We ran DFT-r2SCAN on TiSi$_{2}$ (titanium disilicide) in Fddd (C54 structure, axes b < a < c, in shear on (011) along [01-1], other stresses relaxed) (remark: past the first instability in r2SCAN) and found that its distance between the Ti-Si neighbours that the load stretches most (at 21% shear strain) is 3.032 Å, its distance between the Ti-Si neighbours that the load stretches most (at 24.5% shear strain) is 3.094 Å, its distance between the Ti-Si neighbours that the load stretches most (at 28% shear strain) is 3.161 Å and its distance between the Ti-Si neighbours that the load stretches most (at 31.5% shear strain) is 3.232 Å.